Simulation summary

- 4H-silicon carbide, P substituting for Si neighboring vanadium substituting for Si, 4H polytype, charge 0, spin 1, on the quasi-cubic site of Si and the quasi-cubic site of Si, about C1 symmetry, nucleus: V with 4 C at 2.01 to 2.06 Å, part of the defect and with the most spin: PBEsol on HSE06 geometries (remark: not checked against measurements; the sign means little, as η is near 1) CQ(⁵¹V) 1.35 MHz